First-principles data

ZnMg4O5 (I4/mmm) by r²SCAN -> electron effective mass m* 0.37 m_e
Ga2YSc3N6 (Cm) by GGA-PBE -> electron effective mass m* 0.30 m_e
Na3HF2 (C2/m), uniaxial strain ε = +0.8% along [100] by rev-vdW-DF2 -> electron effective mass m* 1.03 m_e
AlGaIn2As4 (Pmm2), (100) biaxial strain, ε = -1.6% by PBE+D4 -> electron effective mass m* 0.03 m_e
VMgAsO6 (Cm), +1.5% strain along the [001] axis, no transverse cell relaxation by r²SCAN (remark: doubtful) -> electron effective mass m* 2.90 m_e
Sn2CdMgO6 (Cm) by GGA-PBE -> electron effective mass m* 0.23 m_e
GeSiN2O (Cm), (001) biaxial strain, ε = +2% by GGA-PBEsol -> electron effective mass m* 0.45 m_e
Cd2ZnSe3 (I-4m2), -3% biaxial strain in the (001) plane by GGA-PBE -> electron effective mass m* 0.06 m_e
Al2YLaO6 (P3m1) by WC -> electron effective mass m* 0.42 m_e
InScN2 (Cm), uniaxial strain ε = -2.4% along [100] by GGA-PBEsol (remark: doubtful) -> electron effective mass m* 0.34 m_e
B5NP4 (Cm), uniaxial strain ε = -3% along [010] by GGA-PBEsol -> electron effective mass m* 0.39 m_e
Ti3HfO8 (C2/m), (100) biaxial strain, ε = +2% by GGA-PBE -> electron effective mass m* 0.93 m_e
GeSi3O8 (C2), +2% biaxial strain parallel to (001), zero out-of-plane strain by RPBE -> electron effective mass m* 1.01 m_e
Ga3AlP4 (P-43m), (001) biaxial strain, ε = +1.2% by WC -> electron effective mass m* 0.31 m_e
trigonal cesium antimony chloride (P321), (11-20) biaxial strain, ε = -0.75% by BLYP -> electron effective mass m* 1.05 m_e
Sn2F3I (Cmcm), uniaxial strain ε = +0.5% along [100] by GGA-PBEsol -> electron effective mass m* 0.38 m_e